DFT results

| Compound | Space group | System | Functional | Remark | Bulk modulus [GPa] | experimental value |
|---|---|---|---|---|---|---|
| hcp Cu | P63/mmc | - | BEEF-vdW | - | 120 | Cu (Fm-3m): bulk modulus 137.8 GPa |
| K5AgO2Te | P4/mmm | - | MACE-MPA-0 (machine-learned potential) | - | 23 | - |
| Co5Pd4Ni | P3m1 | - | PET-OMat-S (machine-learned potential) | - | 177 | - |
| PbGeAs₂O₈ | #12 | lattice fixed to that of BaGeAs₂O₈ | r2SCAN meta-GGA | - | 60 | - |
| RhGe₄ (rhodium germanide) | #152 | - | PET-OMat-S (machine-learned potential) | - | 93 | - |
| CsTaCl₆ (cesium tantalum chloride) | #216 | - | PET-OMat-S (machine-learned potential) | - | 4 | - |
| Pb₂CdSnSe₄ (lead cadmium tin selenide) | #166 | - | DFT (PBEsol) | - | 58 | - |
| Ca₂Sc₃Se₆ (calcium scandium selenide) | #12 | - | r2SCAN meta-GGA | - | 56 | - |
| WCu2Al | P4/mmm | - | PET-OMat-S (machine-learned potential) | - | 172 | - |
| V-Fe-Al compound VFe₅Al₄ | #123 | - | SevenNet-l3i5 (machine-learned potential) | - | 194 | - |
| KNaNb₂S₆ (potassium sodium niobium sulfide) | #8 | - | MACE-MPA-0 (machine-learned potential) | - | 35 | - |
| MgSnCl₆ (magnesium tin chloride) | #149 | - | MACE-MPA-0 (machine-learned potential) | - | 28 | - |
| Ga₂Ge₂O₇ | #15 | - | MACE-MPA-0 (machine-learned potential) | - | 89 | - |
| Li8Cu | I4/mmm | - | PET-OMat-S (machine-learned potential) | - | 18 | - |
| CaCoAgSi2 | I-4m2 | - | SevenNet-0 (machine-learned potential) | - | 88 | - |
| Ta₄Ti₄TeSe₃ | #107 | lattice fixed to that of Hf₄Ta₄TeSe₃ | rVV10 | doubtful | 33 | - |
| Li₂CaMgBr₆ (lithium calcium magnesium bromide) | #146 | lattice fixed to that of Li₂CaMgCl₆ | DFT (PBEsol) | - | 60 | - |
| Nb-W compound NbW₂ | #227 | - | DFT (PBEsol) | - | 261 | - |
| Mn5CoNi | R3m | - | MEAM (force field) | - | 152 | - |
| Fe-Pt-Co compound FePt₄Co₄ | #139 | - | PET-OMat-S (machine-learned potential) | - | 124 | - |
| Co6HfTaTiSi6 | Fmm2 | - | PET-OMat-S (machine-learned potential) | - | 188 | - |
| Ti-Cu-Pd-Zn compound Ti₈CuPdZn₂ | #139 | - | PET-OMAD-S (machine-learned potential) | - | 118 | - |
| Nb-Ni compound Nb₂Ni | #129 | - | SevenNet-l3i5 (machine-learned potential) | - | 222 | - |
| Sr-Sc-Ni-Ga compound SrScNi₂Ga₂ | #164 | - | r2SCAN meta-GGA | - | 72 | - |
| Mg₂Pb₂SnSe₅ (magnesium lead tin selenide) | #139 | - | PET-OMAD-S (machine-learned potential) | - | 49 | - |
| CdGeS₂ | #123 | lattice fixed to that of MgGeS₂ | DFT (PBEsol) | - | 102 | - |
| Ba2PbTe3 | P-3m1 | - | DFT-LDA | - | 43 | - |
| Nb₂Ta₂CN | #156 | - | PET-OMAD-S (machine-learned potential) | - | 227 | - |
| CSe₂ | #205 | - | rVV10 | - | 10 | - |
| MgVO₂ (magnesium vanadium oxide) | #12 | - | DFT (PBEsol) | - | 164 | - |
| Pd-Al compound Pd₃Al | #221 | - | EAM (force field) | - | 153 | - |
| Y4LaSb5 | I4/m | - | MACE-MPA-0 (machine-learned potential) | - | 56 | - |